DFT results

| Crystal | Symmetry | Case | Theory | Result |
|---|---|---|---|---|
| LaBiO4 (001) | C2/c | 6.2 Å film | r²SCAN+D3(BJ)-ATM | EA 4.42 eV |
| CuInGa3 (010) | P21/m | 5.8 Å film | r²SCAN+SOC | surface energy σ 0.66 J/m² |